crystal  symmetry  system  functional  remark  result
bare tungsten(110)  -  reaction OctSH → C8H17S* + H* (OctSH = 1-octanethiol), 1.48 nm² cell  rev-vdW-DF2//r²SCAN+rVV10  not checked against measurements  annealed-surface reaction energy, separated reactants to adsorbed products -3.77 eV
SF6 adsorbed on single-layer WSe2 without a substrate  -  coverage 0.66 per nm², intact  r²SCAN+rVV10  -  total Bader charge summed over the adsorbate atoms, net of nuclear charge -0.03 e; vacuum level shift upon adsorption -0.03 eV
gaseous MoCl2(CO)2  -  name: dicarbonyldichloromolybdenum  PBE0-D3(BJ)//ωB97X-D3(BJ)  the singlet is spin-contaminated, so the true gap is probably about twice this  singlet–triplet splitting ΔE_ST (singlet minus triplet, no ZPE) 0.21 eV
one Sn atom on free-standing monolayer 1T-TiS2 with two S vacancies, one in each face and as close as they can be  -  at the transition state for passing through  r²SCAN+rVV10  -  distance from the sheet's mid-plane 0.99 Å; Bader charge of Sn 0.37 e; Hirshfeld-partitioned spin magnetization on Sn 0.01 μB; total magnetic moment 2 μB; nearest-neighbor Sn–S distance 2.64 Å; nearest-neighbor Sn–Ti distance 2.83 Å
bare ruthenium(0001)  -  reaction MoCp2H2 → MoH(C5H5)2* + H* (MoCp2H2 = bis(cyclopentadienyl)dihydridomolybdenum), 1.01 nm² cell  rev-vdW-DF2//r²SCAN+rVV10  r2SCAN+rVV10 missed its lab check on barriers; a higher saddle may lie on the way; a lower path may exist; a structure isn't fully relaxed  TS energy relative to separated reactants -2.11 eV
bare copper(111)  -  reaction C3H7Cl2Si* + H2O → C3H8Cl2Si + OH* at a full inhibitor layer of trichloro(propyl)silane (bound by Si(nPr)Cl3 → SiC3H7Cl2* + Cl*; 2.0 per nm²), 1.48 nm² cell, gas at 10 Pa  transition-state theory on r²SCAN+rVV10  this method missed its lab check on layers' densities and losses  decadic logarithm of the reverse reaction rate constant, k in s⁻¹, at 250 °C 6.1; Arrhenius activation energy for product desorption into the gas phase at 250 °C 0.69 eV; log10(ν_des / s⁻¹) of the gaseous product at 250 °C 16.9; 250 °C desorption rate constant of the gaseous product, as log10(k/s⁻¹) 10.2; log10 of the probability of reaction per gas-surface collision at 250 °C -10.5
amorphous form of InGaZnO4  -  O atom (bonded to 1 In and 2 Ga; 3.48 Å from the defect) at an O vacancy (charge +2; the missing O was bonded to 3 In and 1 Zn; nearest metals Zn at 1.7 Å, In at 2.2 Å, In at 2.3 Å, Ga at 3.1 Å and Ga at 3.3 Å)  LAK on r²SCAN geometries  such values missed their lab check; a learned potential made the glass; includes a lasting rearrangement of the glass  ¹⁷O quadrupolar coupling constant C_Q 4.63 MHz
α-Al2O3  R-3c  Ge on Al's site next to a vacancy of O, in its lowest form at each charge  DFT-r2SCAN  not checked against measurements  Ω_rel at q = 0 5.4 Å3
HF-induced splitting of SiH3-GeH3 (SiGe model cluster) at its Si–Ge bond under aqueous conditions  -  3 further explicit waters, etchant at 1 mol/L, associative path  ωB97M-V/SMD//B3LYP-D4  this method missed its lab check; ωB97M-V's barriers for Ge and SiGe are far above those from measured etch rates  Gibbs energy of activation at 25 °C taken as the largest increase from the reactants or any preceding minimum 85.1 kJ/mol; log10 of the pseudo-first-order Eyring rate constant per bond in s⁻¹ at 25 °C and 1 mol/L etchant -2.1; per-bond log_10(k_TST/L mol⁻¹ s⁻¹) at 25 °C in the dilute limit -2.1
BeSe  F-43m  slip by 1/2[1-10] on (111), in the glide set  PBEsol on r²SCAN geometries  not checked against measurements  γ_usf with in-plane atomic positions held fixed and relaxation along the plane normal 3399 mJ/m²
an O vacancy near the interface of amorphous Al2O3 on amorphous InGaZn4O7  -  5.2 Å into the amorphous Al2O3 from interface 1, at a site bonded to 3 Al  DFT-HSE06  one site in one model  net spin moment, q = +2 0.00 μB; shortest Al-Al distance across the vacancy in charge state +2 3.04 Å
Mo  Im-3m  in compression along [111], other stresses relaxed  DFT-r2SCAN  -  transverse strain perpendicular to the loading direction and to [1-10] at 0.8% compressive strain 0.3 %; transverse strain perpendicular to the loading direction and to [1-10] at 2% compressive strain 0.7 %; transverse strain perpendicular to the loading direction and to [1-10] at 4% compressive strain 1.3 %; transverse strain perpendicular to the loading direction and to [1-10] at 6% compressive strain 2.0 %; transverse strain perpendicular to the loading direction and to [1-10] at 8% compressive strain 2.7 %; transverse strain perpendicular to the loading direction and to [1-10] at 10% compressive strain 3.5 %
Ta-O bond breaking by OH⁻(aq) in Ta2O5 modeled as a TaO(OH)2-OTaO(OH)2 cluster  -  3 further explicit waters, etchant at 1 mol/L, hydrolysis  ωB97M-V/SMD//B3LYP-D4  this method missed its lab check; the metal has fewer neighbors than in many solids, so may react far more easily than its film; the metal may hold too few waters; ωB97M-V's barriers on metals are below measured ones; forms with a further bridge, which can be much lower, were left out  gas-phase electronic term ΔE‡_gas of the Gibbs energy of activation at 25 °C 63.3 kJ/mol; ΔΔG‡_solv (continuum model, 25 °C) 8.2 kJ/mol; contribution of the zero-point energy change to the free energy of activation at 25 °C 2.5 kJ/mol; thermal enthalpy term in the activation free energy at 25 °C -3.4 kJ/mol; entropic contribution (−TΔS‡) to the Gibbs free energy of activation at 25 °C 5.6 kJ/mol
the C54 TiSi2(001) / 6.8 F atoms per nm² / C54 TiSi2(001) junction  -  listed from the bottom up, close-packed rows parallel, with a the shortest axis and c the longest  DFT-r2SCAN  this method missed its lab check; an idealized interface; the parted faces rebuild; a lower structure may exist  W_sep (weakest cleavage plane) 1.15 J m-2
isolated neutral H–F diatomic system  -  lowest electronic state found, classical scattering by the repulsive part of the potential, by centre-of-mass energy  scalar-relativistic Hartree-Fock  not checked against measurements  momentum-transport cross section for collisions at 100 eV 0.367 Å²; momentum-transport cross section for collisions at 300 eV 0.157 Å²; momentum-transport cross section for collisions at 1000 eV 0.0425 Å²
SiCl* → Cl* + Si* on Rh(211)  -  -  harmonic transition-state theory on optB88-vdW//rev-vdW-DF2  the same calculation in rev-vdW-DF2 missed its lab check on barriers  log10 k_fwd (s⁻¹) at 200 °C 7.2; log10 k_fwd (s⁻¹) at 300 °C 8.1; log10 k_fwd (s⁻¹) at 400 °C 8.8; log10 of the reverse rate constant in s⁻¹ at 300 °C, per site at unit coverages 4.8